Calculated properties

1. Rh self-diffusion along the coincidence interface of Rh(111) with bcc Ta(110), matched at 6:5 surface cells, rotated by 19.5°, Ta strained by -0.4% and -2.4%: r²SCAN (remark: this method missed its lab check; an idealized interface; metastable, as the host can rebuild around the defect) V_Rh formation energy 1.55 eV